Simulation summary

wz-Al0.83Sc0.17N with a cation-site Y concentration of 2.08%, zero pressure, one Al39Sc8YN48 SQS; r2SCAN+rVV10; piezoelectrically stiffened longitudinal sound velocity along the c axis: 9.69 km/s
O vacancy with added F near the interface of orthorhombic Hf0.5Zr0.5O2(100) on amorphous SiO2, depth into orthorhombic Hf0.5Zr0.5O2 from interface 1: 0.3 Å; HSE06 (remark: one site in one model; not checked against measurements); binding energy (positive if bound) relative to interstitial F 5.9 Å into the amorphous SiO2 (Fermi level at the VBM of orthorhombic Hf0.5Zr0.5O2): -0.07 eV; binding energy (positive if bound) relative to interstitial F 5.9 Å into the amorphous SiO2 (Fermi level at mid-gap of orthorhombic Hf0.5Zr0.5O2): 2.99 eV; binding energy (positive if bound) relative to interstitial F 5.9 Å into the amorphous SiO2 (Fermi level at the CBM of orthorhombic Hf0.5Zr0.5O2): -1.49 eV
SiCl2N(CH3)2* -> SiClN(CH3)2* + Cl* on PtSi(011) with Si termination, in the b < a < c setting; r2SCAN+rVV10//rev-vdW-DF2 (remark: not checked against measurements); energy change of the surface reaction, each species adsorbed on its own: -0.49 eV
elementary step HCO* + * → CH* + O* on Ni(111); RPBE//rev-vdW-DF2 (remark: not checked against measurements); energy change of the surface reaction, each species adsorbed on its own: -0.38 eV
gas-phase reaction Ti(CH3)2Cp2 → TiCp2 + C2H6; PBE0-D3(BJ); magnitude of the imaginary frequency at the transition state: 604 1/cm; shortest Ti-C distance in the transition state (breaking bond): 2.016 Å; longest Ti-C distance in the transition state (breaking bond): 2.466 Å; d_TS(C–C) of the forming bond: 1.992 Å
β-Si3N4 (P63/m), As on Si's site, charge -3; r²SCAN (remark: such values missed their lab check); initial-state N 1s BE shift vs. pristine bulk (one atom, 3.6 Å from defect center): -1.47 eV
aqueous [RuO(OH)4], square pyramidal, singlet; ωB97M-V/SMD//B3LYP-D4 with 12 explicit outer waters (remark: a structure keeps a stray imaginary mode); mean total intrinsic atomic orbital (IAO) charge of the outer-shell waters: 0.04 e
Mo(CO)6 on W(110) precovered with 0.5 ML O in threefold hollow sites, (2×1) cell, coverage 0.88 × 10¹⁴ cm⁻², molecular state; r2SCAN+rVV10 (remark: at best metastable, as a reacted form is lower in r2SCAN+rVV10; a bond of the surface opens); net Bader charge of the adsorbate: -1.89 e; ΔWF on adsorption: -0.13 eV
gaseous P(vinyl)2⁻, singlet, anion of: divinylphosphorus; ωB97X-D3(BJ); energy of zero-point vibrations: 2.277 eV
1,3-dimethylimidazol-2-ylidene adsorbed on amorphous SiO2 with 4.1 Si-CH3 per nm², coverage 0.69 × 10¹⁴ cm⁻², molecular state; r2SCAN+rVV10 (remark: not checked against measurements; one small patch, and a learned potential made the glass); energy of adsorption, negative when adsorption is favorable: -1.04 eV
reaction of HBr with GaCl2(AsH2)(H2O) in water to give AsH3 and GaBrCl2(H2O), undissociated species, c = 1 mol/L, pure H2O as implicit solvent only; ωB97M-V/SMD//B3LYP-D4 (remark: checked against only a few measurements); reaction free energy at 25 °C: -60.6 kJ mol⁻¹; ΔE_rxn (electronic): -60.6 kJ mol⁻¹
amorphous In-Zn-O with In:Zn = 1:1, O atom (neighbours Zn at 1.92 Å (which has 4 O), Zn at 2.09 Å (4 O), In at 2.25 Å (6 O), In at 2.36 Å (6 O)), defect-free quenched configuration #1, spectral broadening 1 eV, measured ZnO peak used as the energy calibration standard; LAK with a full core hole on r2SCAN geometries (remark: not checked against measurements; a learned potential made the glass); σ_peak (O K-edge absorption, 1st of 3 peaks): 1.04 Mb; σ_peak (O K-edge, 2nd of 3 peaks): 0.72 Mb; O K-edge NEXAFS cross section at the 3rd of 3 maxima: 0.38 Mb